OFR2 gives Ti₂NbSb (space group Ama2) a density of states within about 0.2 eV of the Fermi level of 1.398 states/eV per atom.
DFT-HSE06 gives Au₂Pb₅ (space group R-3m) a density of states within about 0.2 eV of the Fermi level of 0.432 states/eV per atom.
DFT-PBEsol gives Ni₇Cu₃ (space group C2/m) a density of states within about 0.2 eV of the Fermi level of 1.213 states/eV per atom, a spin polarisation near the Fermi level of -58.83 % and a largest spin moment on one atom of 0.463 μB.
DFT-r2SCAN gives CaRhCoSnSi (space group Imm2) a density of states within about 0.2 eV of the Fermi level of 0.351 states/eV per atom.
DFT-PBEsol predicts that CdPd₅AlGa (space group I4mm) has a density of states within about 0.2 eV of the Fermi level of 0.346 states/eV per atom.
HSE03 gives CrRu₈ (space group I4/mmm) a density of states within about 0.2 eV of the Fermi level of 0.910 states/eV per atom.
DFT-PBEsol predicts that Ru₃Ni₂Al₅ (space group P2/m) has a density of states within about 0.2 eV of the Fermi level of 0.227 states/eV per atom.
DFT-PBEsol predicts that Sc₃FeN (space group Pm-3m) has a density of states within about 0.2 eV of the Fermi level of 0.977 states/eV per atom, a spin polarisation near the Fermi level of -25.60 %, a shear modulus (Hill average) of 64.84 GPa, a Young's modulus (Hill average) of 162.8 GPa, an elastic constant C11 of 190.9 GPa and an elastic constant C12 of 70.87 GPa.
vdW-DF2 gives Nb3Ir (space group Pm-3n) (+1.2% biaxial strain in the (111) plane) a density of states within about 0.2 eV of the Fermi level of 0.742 states/eV per atom.
vdW-DF3-opt1 gives TiPt2S2Se4 (space group P3m1) (on the lattice of ZrPt2S2Se4) a density of states within about 0.2 eV of the Fermi level of 0.286 states/eV per atom.
DFT-HSE06 predicts that IrHgTe4 (space group P2/m) has a density of states within about 0.2 eV of the Fermi level of 0.336 states/eV per atom.
DFT-r2SCAN predicts that Mn₅Pt (space group Pmmm) (keeping the Mn₅Co lattice) has a density of states within about 0.2 eV of the Fermi level of 0.825 states/eV per atom.
DFT-PBEsol predicts that Ir₂CoAl₄ (space group P4/mmm) (keeping the Cu₂CoAl₄ lattice) has a density of states within about 0.2 eV of the Fermi level of 0.433 states/eV per atom, a spin polarisation near the Fermi level of 13.29 %, a shear modulus (Hill average) of 78.27 GPa, a Young's modulus (Hill average) of 210.2 GPa, an elastic constant C11 of 351.5 GPa and an elastic constant C12 of 129.0 GPa.
DFT-r2SCAN gives Al₂Mo₂AgCu₃ (space group P4mm) a density of states within about 0.2 eV of the Fermi level of 0.411 states/eV per atom.
MS-B86bl predicts that Si7C (space group Pm) (+1% biaxial strain in the (100) plane) has a density of states within about 0.2 eV of the Fermi level of 0.045 states/eV per atom.
DFT-HSE06 gives BaCuGa₃ (space group I4mm) a density of states within about 0.2 eV of the Fermi level of 0.314 states/eV per atom.
AM05 predicts that ZnLa2C2 (space group I4/mmm) (on the lattice of MgLa2C2) has a density of states within about 0.2 eV of the Fermi level of 0.646 states/eV per atom.
WC gives YHfPt2 (space group P4/mmm) (remark: doubtful) a density of states within about 0.2 eV of the Fermi level of 0.746 states/eV per atom.
OFR2 gives A15 Zr₃Au (biaxially strained by +3% in the (111) plane, cell otherwise fixed) a density of states within about 0.2 eV of the Fermi level of 1.079 states/eV per atom.
DFT-PBEsol gives Cs₄TlBi₃ (space group Pmm2) a density of states within about 0.2 eV of the Fermi level of 0.337 states/eV per atom.
MS-PBEl gives Ni₄SnSb (space group P4mm) (shear strain of +1.5% between the [001] and [110] directions) a density of states within about 0.2 eV of the Fermi level of 0.674 states/eV per atom.
AM05 predicts that Ba₂PtFeZn₆ (space group Fm-3m) (remark: doubtful) has a density of states within about 0.2 eV of the Fermi level of 0.534 states/eV per atom.
DFT-PBEsol predicts that ZnBi₂ (space group P-3m1) (shear strain of +1.8% between the [1-100] and [0001] directions) (remark: doubtful: the cells may differ in a second way, such as a distortion that only some of them made, so their differences needn't come from the stated change) has a density of states within about 0.2 eV of the Fermi level of 0.487 states/eV per atom.
HSE06+D3(BJ) predicts that tungsten disulfide (space group R-3m) has a density of states within about 0.2 eV of the Fermi level of 0.224 states/eV per atom, a mean Fermi velocity of 6.260 10⁵ m/s, a shear modulus (Hill average) of 60.92 GPa, a Young's modulus (Hill average) of 137.4 GPa, an elastic constant C11 of 214.3 GPa and an elastic constant C12 of -10.00 GPa. Measurements on WS2 (P63/mmc) find a Young's modulus of 302.4 GPa (monolayer).